First-principles data

At the r2SCAN level, CuF3 (R-3c) (+1.2% biaxial strain in the (10-10) plane) shows a cell parameter along the c axis of 13.08 Å, a calculated density of 4.160 g cm⁻³, an avg. NN distance rNN of 1.856 Å, a shortest center-to-vertex distance in the F coordination polyhedron of 1.852 Å, a distance from fluorine to the furthest atom in its first coordination sphere of 1.897 Å and an ε⊥ (normal to the (10-10) plane) of -0.811 %.
According to r2SCAN+D3(BJ), AgCN (P6mm) (remark: doubtful) has a cell parameter along the c axis of 5.184 Å and an average of the 2 shortest interatomic distances from the Ag site of 2.013 Å.
As measured, unstrained NiFe (tetrataenite, P4/mmm) has a density of 8.28 g/cm³. As measured, unstrained NiFe (tetrataenite, tetraauricupride type, P4/mmm) has a = 2.533, c = 3.582 Å (primitive tetragonal cell, Z=1). According to r2SCAN, L10 NiFe (ε_[100] = -3%, uniaxial) has a cell parameter along the c axis of 3.585 Å, a calculated density of 8.645 g cm⁻³, an avg. NN distance rNN of 2.441 Å, a shortest center-to-vertex distance in the Fe coordination polyhedron of 2.441 Å and a distance from iron to the furthest atom in its first coordination sphere of 2.514 Å.
At the r2SCAN level, SrCoF6 (R-3m) (+1.5% uniaxial strain along [1-100]) shows a cell parameter along the c axis of 6.854 Å, a calculated density of 4.271 g cm⁻³, an avg. NN distance rNN of 1.944 Å, a shortest center-to-vertex distance in the F coordination polyhedron of 1.845 Å, a distance from fluorine to the furthest atom in its first coordination sphere of 1.847 Å and an average transverse strain of -0.491 %.
Experimentally, NO2 (solid, Im-3) has a density of 1.979 g/cm³ (78 K). According to r2SCAN+D3(BJ), monoclinic NO2 has a cell parameter along the c axis of 6.355 Å, a calculated density of 2.006 g cm⁻³ and a β (conventional cell) of 119.2 degrees.
In experiments on unstrained BaO2 (tetragonal CaC2 type, I4/mmm), a = 3.815, c = 6.851 Å (298 K). According to r2SCAN, tetragonal BaO2 (ε_[001] = +1.5%, uniaxial) (remark: doubtful: two programs disagree under PBEsol) has a cell parameter along the c axis of 6.961 Å and a shortest center-to-vertex distance in the Ba coordination polyhedron of 2.738 Å.
At the r2SCAN level, trigonal AgTlGeF6 (P312, trigonal) (-4.5% (0001) biaxial strain) (remark: doubtful: two programs disagree under PBEsol) shows a cell parameter along the c axis of 5.788 Å.
In experiments on unstrained C (phase not stated), the density is 3.51 g/cm³. In experiments on unstrained C (rhombohedral graphite, R-3m), a = 2.46, c = 10.061 Å (hexagonal axes, X-ray diffraction). According to r2SCAN+rVV10, rhombohedral graphite (C) (R-3m, rhombohedral) (ε_[11-20] = +2%, uniaxial) has a cell parameter along the c axis of 10.05 Å, a calculated density of 2.244 g cm⁻³, an avg. NN distance rNN of 1.417 Å, a shortest center-to-vertex distance in the C coordination polyhedron of 1.417 Å, a distance from carbon to the furthest atom in its first coordination sphere of 1.436 Å and an average transverse strain of -0.067 %.
According to r2SCAN, trigonal GaAl3N3As (P3m1, trigonal) (remark: doubtful: the k-mesh, or the interpolation on it, may be too coarse) has a cell parameter along the c axis of 11.09 Å.
At the HSE06 level, B5PAsSb3 (R3m) (+0.75% biaxial strain in the (10-10) plane) shows a cell parameter along the c axis of 43.77 Å, a calculated density of 5.476 g cm⁻³, an avg. NN distance rNN of 2.112 Å, a shortest center-to-vertex distance in the B coordination polyhedron of 1.947 Å, a distance from boron to the furthest atom in its first coordination sphere of 2.294 Å and an ε⊥ (normal to the (10-10) plane) of -0.247 %.
According to r2SCAN, trigonal Cs3F2Br (P-3m1, trigonal) (-3% (10-10) biaxial strain) has a cell parameter along the c axis of 10.96 Å, a calculated density of 4.461 g cm⁻³, an avg. NN distance rNN of 3.084 Å, a shortest center-to-vertex distance in the Cs coordination polyhedron of 2.999 Å, a distance from cesium to the furthest atom in its first coordination sphere of 3.100 Å and an ε⊥ (normal to the (10-10) plane) of 3.513 %.
At the PBEsol level, rhombohedral NaBrCl2 (R-3m, rhombohedral) (remark: doubtful) shows a cell parameter along the c axis of 11.55 Å.
According to r2SCAN, tetragonal MgAuPd2 (P4/mmm, tetragonal) (remark: doubtful) has a cell parameter along the c axis of 3.839 Å.
In experiments on unstrained TiAu4 (D1a, I4/m), a = 6.46, c = 3.975 Å. At the r2SCAN level, tetragonal TiAu4 (I4/m, tetragonal) (ε_[100] = -1.5%, uniaxial) shows a cell parameter along the c axis of 4.011 Å, a calculated density of 16.41 g cm⁻³, an avg. NN distance rNN of 2.811 Å, a shortest center-to-vertex distance in the Au coordination polyhedron of 2.790 Å, a distance from gold to the furthest atom in its first coordination sphere of 3.037 Å and an average transverse strain of 0.625 %.
At the r2SCAN level, tetragonal La2PdZnAs2O2 (P-4m2, tetragonal) (ε_[100] = -0.8%, uniaxial) shows a cell parameter along the c axis of 8.977 Å, a calculated density of 6.984 g cm⁻³, an avg. NN distance rNN of 2.457 Å, a shortest center-to-vertex distance in the As coordination polyhedron of 2.536 Å and a distance from arsenic to the furthest atom in its first coordination sphere of 2.543 Å.
At the r2SCAN level, tetragonal YRh2NiB (P4/mmm, tetragonal) (ε_[100] = -2%, uniaxial) shows a cell parameter along the c axis of 3.993 Å, a calculated density of 8.797 g cm⁻³, an avg. NN distance rNN of 2.201 Å, a shortest center-to-vertex distance in the Y coordination polyhedron of 2.860 Å, a distance from yttrium to the furthest atom in its first coordination sphere of 2.935 Å and an average transverse strain of 0.538 %.